First-principles data

Within r²SCAN, Zr<sub>3</sub>Ti<sub>2</sub>Ge<sub>3</sub>C [P6<sub>3</sub>/mcm] is found to have a magnetic moment of 0.0 μB/atom. Pb2La2O7 [Cmc21] was studied in r²SCAN, where its magnetic moment equals 0.0 μB/atom. Within GGA-PBE, Zr<sub>2</sub>V<sub>3</sub>N<sub>3</sub> [C2] is found to have a bulk modulus of 230 GPa. Ti<sub>3</sub>Co<sub>4</sub>Ge<sub>3</sub> [Imm2] was studied in r²SCAN, where its formation energy equals -0.5 eV/atom. CsMgFeS<sub>3</sub> [Ama2] was studied in r2SCAN linear response, where its magnon bandwidth by linear response equals 214 meV, its Curie-Weiss temperature by linear response equals -1986 K and its magnon speed by linear response equals 93.3 km/s. Within r2SCAN+D4, Hg2AlBr4 [P-1] is found to have a lattice energy of 280.7 kJ/mol. Within HSE, Na<sub>2</sub>TiO<sub>3</sub> [C2/c] is found to have a magnetic moment of 0.0 μB/atom. Rb2AgBiI6 [P-3m1] was studied in HSE, where its calculated least direct gap equals 2.68 eV. Within r²SCAN, Lu7Ni2Te2 [Imm2] is found to have a bulk modulus of 69 GPa. LaTiTaO<sub>6</sub> [P-31c] was studied in r²SCAN, where its magnetic moment equals 0.0 μB/atom. tungsten pentaboride (WB<sub>5</sub>) [P-6m2] was studied in r²SCAN, where its bulk modulus equals 289 GPa. MoSbTe2 [P-3m1] (compare: mixture) was studied in BEEF-vdW against the same mixture, where its energy in BEEF-vdW above the mixture of its competing phases equals 87 meV per atom.